DFT results

Within r2SCAN+rVV10, In/Ta co-doped orthorhombic Pbcn ZrO2 with 12.5% In and 12.5% Ta on the cation sites (stress-free, Zr24In4Ta4O64 SQS supercell, one configuration) (remark: not checked against measurements) is found to have an energy relative to the polar Pca21 phase of 54.5 meV per formula unit. Within r2SCAN+rVV10, a polar Pca2_1 ZrO2(111) slab between the (0001) faces of two titanium electrodes shorted together (6 cation planes thick, hcp Ti strained to fit the film, single domain, polarization counted from cubic fluorite) (remark: not checked against measurements; the electrode is strained by up to 7.4%; an electrode reconstructed; an interface reacted) is found to have an out-of-plane zero-field polarization of the structure in the film's middle (counted from cubic fluorite) of 34.1 μC/cm², an electric displacement field in the film's middle of 34.4 μC/cm² and an out-of-plane strain in the film's middle (relative to the bulk at the same in-plane lattice) of -0.1 %. A W atom (bonded to O and 4 Cl, and to O of the surface) of intact adsorbed WOCl4 on non-crystalline Al2O3 carrying 7.2 OH per nm² of surface (0.90 nm⁻² coverage) was studied in PBEsol ΔSCF on r2SCAN+rVV10 geometries (remark: its lab check passed, but had no case like this; one small patch, and a learned potential made the glass; the surface is metastable, as it has a lower form; its calibration, in a metal, may not carry over; a bond of the surface opens; less sure, as electrons probably drifted into a level that the hole pulls down; functionals disagree widely; less sure for a transition metal in a compound), where its core-level W 4f7/2 binding energy (from the vacuum level of the adsorbate-free surface, calibrated to one measured line) equals 40.43 eV. The reaction Hf(OCH3)* + 3 Cl* → Hf vacancy + HfCl3(OCH3)(g) at a top Hf atom (originally bonded to 4 O and 3 Cl) on Cl-terminated m-HfO2(-111) (9.2 Cl nm⁻²) (1.31 nm² supercell) was studied in RPBE//r2SCAN+rVV10 (remark: not checked against measurements; includes the strain of a crowded layer; may include a rearrangement of the surface), where its desorption energy of the etch product equals -2.13 eV. Within HISS, V_O–H complex near the a-HfO2/a-InGaZn4O7 interface (a-InGaZn4O7 side of interface 1, d = 6.7 Å) (remark: one site in one model; a lower structure may be missing; the passivant doesn't stay bonded at the defect; includes a wider rearrangement of the stack; its depth differs with its charge; not checked against measurements) is found to have a passivation reaction energy (negative if exothermic) exchanging atoms with H2 molecules (Fermi level at mid-gap of amorphous InGaZn4O7) of -1.72 eV. (1,3-cyclohexadiene)(p-cymene)ruthenium adsorbed on a full inhibitor layer of acetic acid (bound by AcOH + OH* → C2H3O2* + H2O; 3.4 per nm²) on amorphous SiO2 with 4.1 OH per nm² (1.45 nm² cell, gas at 10 Pa) was studied in transition-state theory on HSE06-D3(BJ)//r2SCAN+rVV10 (remark: not checked against measurements; one patch of a glass that a learned potential made; the slab has a lower form; with estimated vibrations), where its log10 of the equilibrium fractional coverage by the intact molecule, ignoring reactions (250 °C) equals -7.0. Within hybrid DFT (HSE06), a •N≡Ga3 center near the Si3N4 interface with polar Al0.25Ga0.75N surfaces (0.9 Å into the Al0.25Ga0.75N from interface 2, the N face, (000-1), of Al0.25Ga0.75N against Si3N4, total charge +1, reaction: N-H + H on an anion → bare N + H2) (remark: one path at one site in one model; not checked against measurements) is found to have an energy of the initial state relative to the neutral dangling bond alone, H2 in the gas and a hole at the valence edge of Al0.25Ga0.75N of -5.59 eV. Within LAK on r2SCAN geometries, an O atom (bonded to 4 In; 3.08 Å from the defect) at an O vacancy (charge +2; the missing O was bonded to 4 In and 1 Zn; nearest metals Zn at 2.2 Å, In at 2.5 Å, In at 2.6 Å, In at 2.7 Å and In at 2.8 Å) in amorphous In-Zn oxide (In:Zn = 5:1) (remark: such values missed their lab check; a learned potential made the glass) is found to have a quadrupole coupling C_Q of ¹⁷O of -1.36 MHz.